Computed values

[r²SCAN] AuSn (P4/mmm), (110) surface, 14.6 Å film: DOS near E_F (about ±0.2 eV) = 0.398 states/eV per atom
[r2SCAN+SOC] orthorhombic Nb₂Hf₂CN₂ (Imm2, #44): DOS near E_F (about ±0.2 eV) = 0.353 states/eV per atom
[r²SCAN] tetragonal ZnTa₈ (I4/mmm, #139): DOS near E_F (about ±0.2 eV) = 0.856 states/eV per atom
[HSE06] tetragonal Fe₂CaSiP (I4mm, #107), (1 0 0) surface, 7.7 Å thick: DOS near E_F (about ±0.2 eV) = 0.176 states/eV per atom, spin polarization around the Fermi energy = 55.54 %, largest local spin magnetic moment μ_spin = 2.803 Bohr magnetons
[PBEsol] cubic MoNb₂Ti (F4̄3m, #216), (1 1 0) surface, 6.8 Å thick: DOS near E_F (about ±0.2 eV) = 1.385 states/eV per atom
[TM] AgCu6 (R-3), (11-20) surface, 3.4 Å film: DOS near E_F (about ±0.2 eV) = 0.309 states/eV per atom
[LDA] orthorhombic NiZrGe (Pnma, #62), (1 0 0) surface, 13.0 Å thick: DOS near E_F (about ±0.2 eV) = 0.556 states/eV per atom
[HSE06] hexagonal WNiP₂ (P6₃/mmc, #194), (101̄0) surface, 5.7 Å thick: DOS near E_F (about ±0.2 eV) = 0.435 states/eV per atom
[r²SCAN] hexagonal ZnLi₂Si (P6₃/mmc, #194), (0001) surface, 16.3 Å thick: DOS near E_F (about ±0.2 eV) = 0.083 states/eV per atom
[HISS] monoclinic CrWV₃ (C2/m, #12): DOS near E_F (about ±0.2 eV) = 0.815 states/eV per atom
[mTASK] AgSn (I4/m): DOS near E_F (about ±0.2 eV) = 0.328 states/eV per atom
[r²SCAN] tetragonal Cu₂CaAs₂ (P4/nmm, #129), (1 0 0) surface, 6.2 Å thick: DOS near E_F (about ±0.2 eV) = 0.524 states/eV per atom
[optB88-vdW] tetragonal Zn₄Pd₂Y (P4₂/mnm, #136), (1 0 0) surface, 3.7 Å thick (remark: doubtful): DOS near E_F (about ±0.2 eV) = 0.636 states/eV per atom
[HSE12s] tetragonal Al₂ZnSc₂ (P4/mbm, #127), (1 0 0) surface, 9.8 Å thick: DOS near E_F (about ±0.2 eV) = 0.689 states/eV per atom
[WC] Pt₂Ta, (001) slab, around 10 angstroms thick, outermost platinum swapped out for nickel: DOS near E_F (about ±0.2 eV) = 0.702 states/eV per atom
[r²SCAN] tetragonal Sn₂Ir₂Ca (P4/nmm, #129): DOS near E_F (about ±0.2 eV) = 0.436 states/eV per atom
[TM] Sc3Zn4Al2 (C2/m): DOS near E_F (about ±0.2 eV) = 0.662 states/eV per atom
[HISS] RuIrCu (P4/nmm), (101) surface, 10.4 Å film: DOS near E_F (about ±0.2 eV) = 0.622 states/eV per atom
[HSE06] cubic Cu₂YLa (Fm3̄m, #225): DOS near E_F (about ±0.2 eV) = 0.598 states/eV per atom, mean carrier speed at the Fermi energy = 4.874 10⁵ m/s
[HSE06] tetragonal CuAu₃Hf₂ (P4mm, #99), (1 1 0) surface, 7.4 Å thick: DOS near E_F (about ±0.2 eV) = 0.373 states/eV per atom
[r²SCAN] tetragonal Pd₆LaTe₂ (I4mm, #107), (1 0 0) surface, 4.1 Å thick: DOS near E_F (about ±0.2 eV) = 0.558 states/eV per atom
[N12] rhombohedral Hf₄C₃ (R3̄m, #166), (101̄1) surface, 5.6 Å thick: DOS near E_F (about ±0.2 eV) = 0.714 states/eV per atom
[HSEsol+SOC] Ti4IrRh (P4/mmm), (101) surface, 5.8 Å film: DOS near E_F (about ±0.2 eV) = 0.653 states/eV per atom
[r²SCAN] tetragonal RuWTaTi (P4mm, #99), (1 1 0) surface, 17.7 Å thick: DOS near E_F (about ±0.2 eV) = 0.742 states/eV per atom